Crystal, Space group, Case, Method, Remark, Result
In3NPSb, "Cm, no. 8", "V_Sb⁰ (site 2 of 2), vs. pure elements, 36 atoms/cell", PET-OMat-S (machine-learned potential), -, E_form 0.44 eV
Co3Pt2Pd2Ni, P-4m2, "Cu substituting for Co (site 3 of 3), 1 in 12", r²SCAN+rVV10, doubtful: it includes the strain energy of another functional's geometry, substitution energy -0.07 eV
Mn2Ta2O7 (110) surface, "C2/m, no. 12", d_slab = 10.5 Å, r²SCAN+rVV10, not the ground state, ionization potential 5.98 eV
ScAuAgGa (110) surface, "F-43m, no. 216", d_slab = 9.2 Å, TM, -, work function φ 4.04 eV
fluorite-type PtSn2 (110) surface, -, d_slab = 4.6 Å, r2SCAN, doubtful, work function φ 4.48 eV
tetragonal SiS2, I-42d, "Ir substituting for Si, 1 in 8", PBEsol, -, net spin magnetisation per cell 0.999 μ_B; highest spin magnetic moment among all atomic sites 0.414 μ_B
SnSi5, "P3m1, no. 156", -, LDA, -, electronic density of states near the Fermi level (within about 0.4 eV) 0.107 states/eV per atom
NbMo3Se4Te4, P3m1, "I substituting for Te (site 2 of 4), 25% I", r²SCAN+rVV10, -, lattice parameter a 3.453 Å; c-axis length 27.36 Å; average of the 3 shortest interatomic distances from the doping site 2.806 Å; change in cell volume per atom 0.468 %
Li4SnPbI8, P-1, -, r2SCAN, doubtful: it includes the strain energy of another functional's geometry, ΔH_mix relative to Li2SnI4 (C2/m) and Li2PbI4 (C2/m) 0.260 meV/atom
MoSeTe, "P63mc, no. 186", "V_Se⁰, calculated in a cell of 24 atoms", HSE06, -, calculated widest gap in the density of states around E_F 0.339 eV; calculated E_LUMO − E_HOMO 0.339 eV
Y3Pd4Ga4, "C2/m, no. 12", -, HSE06, -, electronic density of states near the Fermi level (within about 0.4 eV) 0.442 states/eV per atom
cupric oxide (CuO), "I4/m, no. 87", "Al_Cu, 1-in-16 replacement", PBEsol, -, electronic density of states near the Fermi level (within about 0.4 eV) 0.558 states/eV per atom
NiAl4, "I4/mmm, no. 139", -, EAM (force field), -, cell volume per atom 14.3 A^3/atom
Cd7Se3Te4, R3m, "Cl substituting for Te (site 2 of 4), 1 in 12", HSE06, -, calculated widest gap in the density of states around E_F 0.583 eV; calculated E_LUMO − E_HOMO 0.000 eV
Zr2WVC4, -, "(11-20)-oriented film, ca. 8 Å thick, outermost zirconium exchanged for niobium", PBEsol, "doubtful: the cells may differ in a second way, such as a distortion that only some of them made, so their differences needn't come from the stated change", shortest interatomic distance between a substituted site and the remainder of the film 2.001 Å
SrTa4O11, "P6322, no. 182", "C_O (site 3 of 3), 1-in-22 replacement", HSE06, -, calculated widest gap in the density of states around E_F 2.482 eV; calculated E_LUMO − E_HOMO 2.482 eV; net spin magnetisation per cell 2 μ_B